When interstitial H close to the interfaces between SiO2 and both polar basal faces of 4H-SiC (model 3) (1.2 Å into the amorphous SiO2 from interface 1, the Si face, (0001), of 4H-SiC against SiO2, bonded to 1 C at charge +1, bonded to 1 Si at charge -1) is calculated with r²SCAN (remark: one site in one model; the same calculation in HSE06 missed its lab check), the ε(+1/0) − E_VBM, 4H-SiC is 1.30 eV and the ε(0/-1) − E_VBM, 4H-SiC is 2.26 eV.